Simulation summary

When CsCl-type RbI (No. 221) is calculated with TDDFT on the F centre (PBE0, in an embedded cluster), the average TD-DFT excitation energy of the F-center absorption band is 1.97 eV, the lowest F-center absorption energy (TDDFT) is 1.97 eV and the energy splitting ΔE of the F center's optical absorption band in TDDFT is 0.00 eV.
When RbNaO (No. 129) is calculated with TDDFT on the F centre (PBE0, in an embedded cluster), the average TD-DFT excitation energy of the F-center absorption band is 3.33 eV, the lowest F-center absorption energy (TDDFT) is 3.25 eV and the energy splitting ΔE of the F center's optical absorption band in TDDFT is 0.11 eV.
When K2CaF4 (I4/mmm) is calculated with TDDFT on the F centre (PBE0, in an embedded cluster), the average TD-DFT excitation energy of the F-center absorption band is 2.95 eV, the lowest F-center absorption energy (TDDFT) is 2.75 eV and the energy splitting ΔE of the F center's optical absorption band in TDDFT is 0.61 eV.